Within r2SCAN, the Σ31 (651)[-111] symmetric tilt grain boundary in fcc Al is found to have a shortest Al-Al contact of 2.57 Å.